| crystal | symmetry | case | theory | result |
|---|---|---|---|---|
| Hf2TiNbN4 | Cmmm | -0.5% biaxial strain in the (001) plane | DFT-PBEsol | longest distance from N to its first shell of neighbours 2.241 Å; strain normal to the (001) plane 0.369 % |
| InGa2Al3N6 | #8 | uniaxial strain ε = +1% along [001] | DFT (r2SCAN) | longest distance from N to its first shell of neighbours 2.161 Å; mean transverse strain -0.199 % |
| ordered In0.5Ga0.25Al0.25N | #6 | +3% (010) biaxial strain | DFT-PBE | longest distance from N to its first shell of neighbours 2.248 Å; strain normal to the (010) plane -1.794 % |
| SrCu2N2 | P2/m | +0.75% biaxial strain in the (010) plane | DFT-PBEsol | longest distance from N to its first shell of neighbours 2.019 Å; strain normal to the (010) plane -0.401 % |
| GaB5N4P2 | #38 | external pressure of 1.5 GPa | PBE+D3(BJ) | longest distance from N to its first shell of neighbours 1.588 Å; change in volume -4.414 % |
| ordered In0.625Al0.375N | #12 | +0.5% (010) biaxial strain | DFT (r2SCAN) | longest distance from N to its first shell of neighbours 2.346 Å; strain normal to the (010) plane -0.282 % |
| SiGe5N8 | Pm | +1.5% biaxial strain in the (001) plane | DFT (r2SCAN) | longest distance from N to its first shell of neighbours 1.879 Å; strain normal to the (001) plane -1.198 % |
| Nb2CN | #12 | -1.5% (001) biaxial strain | DFT-PBE | longest distance from N to its first shell of neighbours 2.298 Å; strain normal to the (001) plane 1.087 % |
| ScInN2 | Pmn21 | +1.6% uniaxial strain along [001] | DFT (r2SCAN) | longest distance from N to its first shell of neighbours 2.180 Å; mean transverse strain -0.650 % |
| Ge2N2O | Cmc21 | - | DFT (r2SCAN) | longest distance from N to its first shell of neighbours 1.834 Å |
| ordered In0.5Ga0.5N | #26 | uniaxial strain ε = +0.75% along [010] | DFT-PBEsol | longest distance from N to its first shell of neighbours 2.171 Å; mean transverse strain -0.226 % |
| GeSiN2O | #8 | -1.5% (001) biaxial strain | DFT-PBE | longest distance from N to its first shell of neighbours 1.854 Å; strain normal to the (001) plane 0.843 % |
| NbMo3N4 | #10 | uniaxial strain ε = -1.5% along [001] | DFT (r2SCAN) | longest distance from N to its first shell of neighbours 2.192 Å; mean transverse strain 0.415 % |
| ordered SnGe0.5Si1.5N4 | #5 | -1.6% (001) biaxial strain | DFT-PBE | longest distance from N to its first shell of neighbours 2.029 Å; strain normal to the (001) plane 1.012 % |
| AlB3N3P | #8 | +2% (001) biaxial strain | DFT-PBEsol | longest distance from N to its first shell of neighbours 1.600 Å; strain normal to the (001) plane -0.834 % |
| TaW3C2N2 | Pmm2 | +1% biaxial strain in the (001) plane | DFT-PBEsol | longest distance from N to its first shell of neighbours 2.227 Å; strain normal to the (001) plane -0.527 % |